{"compound": "a-InGaZnO (In:Ga:Zn = 5:1:3)", "system": "O atom (bonded to 2 In and 2 Zn; 2.71 Å from the defect) at an O vacancy holding two H (charge 0; as two H on metals; the missing O was bonded to 3 In and 1 Ga; nearest metals Ga at 1.9 Å, In at 2.3 Å, In at 2.3 Å, In at 2.4 Å and In at 3.5 Å)", "method": "LAK on r²SCAN geometries", "remark": "such values missed their lab check; a learned potential made the glass", "C_Q (e²qQ/h) of ¹⁷O [MHz]": 2.38}
{"compound": "an O vacancy holding one H in amorphous In-Ga-Zn oxide (In:Ga:Zn = 1:3:2)", "system": "Fermi level at the conduction band minimum, against ½O2 and ½H2", "method": "DD-PBE0", "remark": "a learned potential made the glass; not checked against measurements", "standard deviation of the formation energy over sites, charge state +1 [eV]": 0.48}
{"compound": "a-InGaZnO (In:Ga:Zn = 2:2:1)", "system": "O atom (bonded to 1 In, 2 Ga and 1 Zn at 1.92 to 2.19 Å), defect-free, quenched sample 3", "method": "r²SCAN with semicore states", "remark": "such values missed their lab check; a learned potential made the glass", "C_Q (e²qQ/h) of ¹⁷O [MHz]": 2.22}
{"compound": "O vacancy with added NH near the interface of amorphous Al2O3 on bixbyite In2O3(001)", "system": "0.0 Å into the bixbyite In2O3 from interface 1", "method": "HSE06", "remark": "one site in one model; this method missed its lab check", "isotropic 14N hyperfine parameter at the most spin-polarized atom in charge state +1 [MHz]": 25.2}
{"compound": "clean Co(0001) surface", "system": "reaction EtOH → OEt* + H* (by O-H scission; EtOH = ethanol), 0.84 nm² cell", "method": "rev-vdW-DF2//r²SCAN+rVV10", "remark": "r2SCAN+rVV10 missed its lab check on barriers", "activation barrier relative to the adsorbed state [eV]": 0.82, "apparent activation energy relative to the separated reactants [eV]": 0.20}
{"compound": "gas-phase dissociative electron attachment e⁻ + SiHEt → SiH + C2H5⁻", "method": "PBE0-D3(BJ)//ωB97X-D3(BJ)", "remark": "not checked against measurements", "Eth (thermochemical, 0 K) [eV]": 3.27}
{"compound": "clean Mo(110) surface", "system": "C atom (bonded to 3 H and Si; one of 3 alike) of intact adsorbed SiMe3(OEt), coverage 0.89 per nm²", "method": "r²SCAN on r²SCAN+rVV10 geometries", "ground-state Bader charge of C [e]": -0.76, "spread of initial-state C 1s binding-energy shifts over like sites (maximum minus minimum) [eV]": 0.38}
{"compound": "gas-phase reaction V(tBu)4 → VH(tBu)3 + Me2C=CH2", "method": "ωB97M(2)//PBE0-D3(BJ)", "remark": "not checked against measurements", "ΔH‡_298K for a single step [kJ mol⁻¹]": 121.8}
{"compound": "Si4O5N2 in the amorphous state", "system": "one H2 molecule", "method": "PBE0-D3(BJ) on r²SCAN+rVV10 geometries", "remark": "not checked against measurements; a learned potential made the glass; in some cells the top is approximate, as no saddle converged", "median percolation barrier for permeation through 5 glass cells, each measured from the free gas [eV]": 0.55, "migration barrier from the lowest-energy site to the highest saddle point on the most favorable path through the glass, median across 5 simulation cells [eV]": 0.71}
{"compound": "SiF on the Co/Si-terminated (100) surface of CoSi", "method": "RPBE//rev-vdW-DF2", "remark": "the same calculation in rev-vdW-DF2 missed its lab check", "formation energy E_f with respect to gaseous HF, SiH4 and H2 [eV]": -1.05}
{"compound": "Si0.5Ge0.5(100), with OH on each dimer's Si and H on its Ge, on alternate sides of the row", "system": "reaction O-H* + SiMe3(NMe2) → O-SiMe3* + HNMe2 (SiMe3(NMe2) = (dimethylamino)trimethylsilane), 1.22 nm² cell, gas at 10 Pa", "method": "transition-state theory on HSE06-D3(BJ)//r²SCAN+rVV10", "remark": "r2SCAN+rVV10 missed its lab check on sticking probabilities; one random arrangement of the alloy", "log10(net TOF / s⁻¹) at 150 °C, without competing reactions": 0.6, "log10(net TOF / s⁻¹) at 250 °C, without competing reactions": 0.0, "log10(net TOF / s⁻¹) at 350 °C, without competing reactions": -0.3, "log10(net TOF / s⁻¹) at 450 °C, without competing reactions": -0.6}
{"compound": "amorphous InGaZnO4 (cooled at 3 K/ps)", "system": "Zn atom (bonded to 4 O; to 5 O without the defect; 3.41 Å from the defect) at interstitial H (charge -1; as a hydroxyl; nearest metals Ga at 2.4 Å, Ga at 2.4 Å, Zn at 2.5 Å, In at 3.1 Å and In at 3.2 Å)", "method": "HSE06 on r²SCAN geometries", "remark": "such values missed their lab check; a learned potential made the glass; metals trap two of the electrons, and in HSE06 such forms are almost never as stable as charge +1; includes a lasting rearrangement of the glass", "⁶⁷Zn quadrupolar coupling constant C_Q [MHz]": 23.9}
{"compound": "monoclinic HfZrO4", "space_group": "Pc", "system": "defect pair of a Si atom occupying a Hf lattice site and an O vacancy (SiHf–VO), polar orthorhombic phase, Hf and Zr in alternate (001) planes, charge +2, on the O site with 2 Hf at 2.04 to 2.14 Å and 1 Zr at 2.17 Å", "method": "r2SCAN", "remark": "such values missed their lab check, which had only other elements; the frozen core may make Hf's shifts 10 to 20% too large", "initial-state ΔBE(Hf 4f) vs. defect-free crystal (single atom at r = 3.0 Å from defect center) [eV]": 0.47}
{"compound": "hydroxylated m-ZrO2(-111) slab with 4.5 bridge-bonded OH per nm² of surface", "system": "O atom (in C4H10O3P; bonded to H and P, and to Zr of the surface; donating an H bond to O) of reacted BuPO3H2 (split into C4H10O3P (on Zr) and H (on O)), coverage 0.75 per nm²", "method": "r²SCAN ΔSCF on r²SCAN+rVV10 geometries", "remark": "its lab check passed, but had no case like this; other products may be lower", "O 1s BE (vs. E_vac of the adsorbate-free surface, one-point calibration to experiment) [eV]": 537.58, "EB(O 1s) − EB(substrate O 1s) [eV]": 2.92, "initial-state contribution to the O 1s core-level shift relative to the substrate peak [eV]": 1.54, "relaxation contribution to the O 1s chemical shift with respect to the substrate peak [eV]": 1.38}
{"compound": "single He atom interacting with a free-standing graphene sheet with one C vacancy", "method": "transition-state theory on HSE06-D3(BJ) on r²SCAN+rVV10 geometries", "remark": "not checked against measurements; assumes that the spin changes freely; rough, by a factor of ten or more; no tunnelling", "log10 of the permeation rate per pore in s⁻¹ from the gas at 1 bar and 25 °C": -53.1, "log10 of the permeation rate per pore in s⁻¹ from the gas at 1 bar and 400 °C": -19.9}
{"compound": "elementary step SiH2F* + * → SiHF* + H* on tetragonal MoSi2(112) with Si termination", "method": "harmonic transition-state theory on optB88-vdW//rev-vdW-DF2", "remark": "the same calculation in rev-vdW-DF2 missed its lab check on barriers; the path may rise further; only an estimate, as no saddle converged", "log10 k_fwd (s⁻¹) at 200 °C": 6.1, "log10 k_fwd (s⁻¹) at 300 °C": 7.1, "log10 k_fwd (s⁻¹) at 400 °C": 7.9, "log10 of the backward rate constant in site⁻¹ s⁻¹ at 300 °C and unit coverages": 5.5}
{"compound": "a-In-Zn-O (cation ratio In:Zn = 1:2)", "system": "O atom (bonded to 1 In and 2 Zn; 3.74 Å from the defect) at interstitial H (charge -1; as a hydroxyl; nearest metals Zn at 2.5 Å, Zn at 2.5 Å, In at 2.5 Å, Zn at 2.6 Å and Zn at 2.8 Å)", "method": "LAK on r²SCAN geometries", "remark": "such values missed their lab check; a learned potential made the glass; metals trap two of the electrons, and in HSE06 such forms are almost never as stable as charge +1", "C_Q (e²qQ/h) of ¹⁷O [MHz]": 3.20}
{"compound": "wurtzite GaN with 33.3% Lu on the cation sublattice", "system": "(0001) film at +3% biaxial strain, one quasi-random Ga32Lu16N48 cell, single domain", "method": "LDA", "remark": "not checked against measurements", "piezoelectric constant e33 [C m⁻²]": 2.66, "piezoelectric constant e31 [C m⁻²]": -0.52, "piezoelectric constant e15 [C m⁻²]": -0.14, "thin-film piezoelectric stress constant e31,f (clamped) [C m⁻²]": -2.12}
{"compound": "single Br-for-Zr substitution 4.3 Å under the terminating Si plane of ZrSi2(021)", "system": "axes c < a < b, Br relaxes off the site", "method": "BEEF-vdW on rescaled rev-vdW-DF2 geometries", "remark": "the same calculation in rev-vdW-DF2 missed its lab check on pure metals; metastable, as a structure with a displaced host atom lies lower", "reaction energy for substituting Br for Zr, consuming HBr(g) and yielding ½ H2(g) and Zr(s) [eV]": 6.40}
{"compound": "borophosphosilicate glass with three B and two P to 14 Si (modelled as Si28B6P4O75)", "system": "reaction B-O + NH3 → B-NH2 + H-O of one molecule with one B-O bond, at one 1.37 Å bond picked as typical, with the attacked B bonded to 3 O, and the leaving O to 1 B and 1 Si at an angle of 138° to the bond, at the transition state", "method": "r²SCAN+rVV10", "remark": "the glass is a bond-switching model", "Bader charge on the attacked B atom [e]": 2.40, "Bader charge of the leaving oxygen [e]": -1.52, "net atomic charge of the molecule's N from Bader analysis [e]": -1.54, "q_Bader(transferred H) [e]": 0.59}
{"compound": "chlorine–rhodium neutral-atom pair in isolation", "system": "lowest electronic state found, relative to the separate atoms", "method": "scalar-relativistic ωB97M-V", "remark": "not checked against measurements", "potential energy of interaction with the atoms 0.25 Å apart [eV]": 8191.2, "potential energy of interaction with the atoms 0.3 Å apart [eV]": 5431.7, "potential energy of interaction with the atoms 0.35 Å apart [eV]": 3771.7, "potential energy of interaction with the atoms 0.4 Å apart [eV]": 2626.3, "potential energy of interaction with the atoms 0.45 Å apart [eV]": 1878.3, "potential energy of interaction with the atoms 0.5 Å apart [eV]": 1381.0}
{"compound": "amorphous Al2O3 layer between Pt(111) electrodes", "system": "interface 2", "method": "PBEsol", "remark": "one small model of the interface; the same calculation in HSE06 failed its lab check on electron barriers", "valence band offset between the electrode Fermi level and the oxide VBM [eV]": 1.96}
{"compound": "the gas-phase dissociation MoBr⁺ → Mo⁺ + Br", "method": "ωB97M-V//ωB97X-D3(BJ)", "remark": "not checked against measurements; includes a large, rough spin-orbit shift", "energy change on dissociation at 0 K [eV]": 2.17}
{"compound": "clean Ru(0001) surface", "system": "reaction [CH3S]* + HfCp(NMe2)3 → NMe2* + [CH3S]Hf(C5H5)(NMe2)2 (HfCp(NMe2)3 = (cyclopentadienyl)tris(dimethylamido)hafnium) at a full inhibitor layer of methanethiol (bound by MeSH → CH3S* + ½ H2; 6.3 per nm²), less one molecule per cell,, 1.57 nm² cell, gas at 10 Pa", "method": "transition-state theory on optB88-vdW//r²SCAN+rVV10", "remark": "not checked against measurements; an unconfirmed saddle; with estimated vibrations", "base-10 logarithm of the unimolecular rate constant from the adsorbed state in s⁻¹ at 250 °C": -14.0}